Relaxed structures from a DFT study of the aqueous cleavage of the Ge-O bond of Ge(OH)3-OSiH3 (a cluster model of SiGe's oxide) by H2O2 (keeping its O-O bond); 3 further explicit waters

They can include metastable forms and fragments. Learned potentials proposed many of the starting structures.

The reactants' complex (1 Ge, 14 H, 9 O and 1 Si atoms, singlet), relaxed in B3LYP-D4 in a continuum of water:
25
pbc="F F F"
O -1.161 -0.919 0.576
Ge -0.393 -0.475 -0.949
O 1.252 0.143 -0.747
O -1.216 0.838 -1.825
O -0.447 -1.902 -1.988
Si -0.55 -3.541 -1.777
O 0.507 2.767 1.227
O 1.543 2.679 0.23
O -1.63 3.113 -0.306
O 0.241 0.372 2.508
O 2.38 -0.961 1.407
H -0.732 -0.462 1.348
H 1.736 -0.343 -0.017
H -2.041 0.545 -2.246
H -0.192 -4.168 -3.069
H 0.388 -3.988 -0.719
H -1.932 -3.925 -1.399
H -0.316 2.954 0.68
H 1.43 1.761 -0.134
H -1.557 3.894 -0.877
H -1.532 2.341 -0.911
H 0.338 1.278 2.118
H -0.053 0.497 3.423
H 1.673 -0.578 1.979
H 2.263 -1.922 1.467

The products' complex (1 Ge, 14 H, 9 O and 1 Si atoms, singlet), relaxed in B3LYP-D4 in a continuum of water:
25
pbc="F F F"
O 1.763 0.549 1.938
Ge 2.024 -0.199 0.368
O 3.751 -0.573 0.347
O 1.1 -1.66 0.02
O -0.898 1.058 2.195
Si -1.909 -0.096 2.831
O 2.072 0.683 -2.161
O 1.613 1.104 -0.85
O -1.069 1.651 -0.406
O -1.364 -1.005 -0.942
O -0.041 -0.488 -3.287
H 0.805 0.75 2.099
H 4.013 -1.093 -0.43
H 0.173 -1.462 -0.278
H -1.731 -0.043 4.299
H -1.554 -1.45 2.338
H -3.319 0.196 2.471
H 1.257 0.254 -2.564
H -1.031 1.341 1.249
H -0.135 1.638 -0.715
H -1.479 2.448 -0.776
H -1.496 -0.051 -0.731
H -2.197 -1.456 -0.739
H -0.599 -0.799 -2.536
H 0.25 -1.295 -3.739

An intermediate (1 Ge, 14 H, 9 O and 1 Si atoms, singlet), relaxed in B3LYP-D4 in a continuum of water:
25
pbc="F F F"
O 0.798 -1.176 0.899
Ge 0.273 0.551 0.708
O -0.122 1.211 -0.942
O -0.141 1.544 2.154
O 2.014 1.176 0.662
Si 2.855 2.259 1.551
O -1.548 -0.234 0.676
O -2.546 0.786 0.448
O -1.976 -1.92 -1.131
O 0.055 -3.371 -0.515
O -1.097 -0.334 -2.949
H 1.763 -1.189 1.012
H 0.589 1.8 -1.24
H -1.064 1.413 2.421
H 2.252 3.618 1.502
H 4.229 2.342 0.989
H 2.963 1.853 2.978
H -1.837 -1.24 -0.34
H -2.274 1.169 -0.409
H -1.692 -1.373 -1.949
H -1.24 -2.611 -0.971
H 0.39 -2.631 0.056
H -0.137 -4.103 0.091
H -0.726 0.298 -2.278
H -1.782 0.161 -3.424

An intermediate (1 Ge, 14 H, 9 O and 1 Si atoms, singlet), relaxed in B3LYP-D4 in a continuum of water:
25
pbc="F F F"
O 1.819 -0.179 -0.166
Ge 0.447 -1.342 -0.362
O 0.883 -2.031 -1.995
O 0.58 -2.868 0.573
O -0.193 -0.643 1.487
Si -0.439 -1.525 2.902
O -1.177 -0.589 -0.81
O -1.378 -0.53 -2.241
O -0.608 1.983 -2.694
O -0.808 1.831 1.549
O 0.921 2.382 -0.454
H 2.442 -0.309 -0.901
H 0.259 -1.662 -2.645
H 0.759 -3.615 -0.02
H -1.447 -2.581 2.684
H -0.949 -0.537 3.881
H 0.839 -2.091 3.377
H -1.355 2.6 -2.663
H -1.118 0.418 -2.443
H -0.049 2.215 -1.912
H 1.361 1.501 -0.343
H -1.719 1.975 1.248
H -0.229 2.195 0.831
H -0.465 0.353 1.507
H 1.621 3.049 -0.388

An intermediate (1 Ge, 14 H, 9 O and 1 Si atoms, singlet), relaxed in B3LYP-D4 in a continuum of water:
25
pbc="F F F"
O -0.709 -2.038 1.103
Ge 0.18 -0.792 0.176
O 1.811 -0.235 0.705
O -0.737 0.252 -0.988
O 0.793 -1.96 -1.093
Si 0.618 -3.57 -1.339
O 0.985 2.805 1.322
O 2.344 2.388 1.077
O -0.073 2.929 -1.101
O -0.478 0.559 1.623
O -2.861 1.241 0.601
H -1.085 -1.684 1.924
H 2.493 -0.706 0.198
H -0.711 -0.152 -1.871
H -0.806 -3.95 -1.53
H 1.369 -3.922 -2.571
H 1.166 -4.366 -0.21
H 0.63 2.971 0.396
H 2.238 1.409 0.926
H 0.574 3.063 -1.81
H -0.305 1.97 -1.14
H 0.048 1.406 1.619
H -1.419 0.829 1.429
H -2.452 0.902 -0.22
H -3.61 0.649 0.775
